Task: estimate the PBEsol on HSE06 geometries result for the Si vacancy in alpha-quartz SiO₂ (No. 154) (charge -3, spin 1/2, about C1 symmetry, nucleus: Si with 4 O at 1.61 to 1.64 Å, 1.61 Å from the atom with the most spin) (remark: HSE06, which gave the structure, may spread the hole too far).
Answer: net spin within the atom's Voronoi cell 0.005 electrons